| Compound | Space group | Functional | Density of states at the Fermi level with spin-orbit coupling [per eV per atom] |
|---|---|---|---|
| Bi2Ba6NS | Fm-3m | r2SCAN+rVV10 | 0.47 |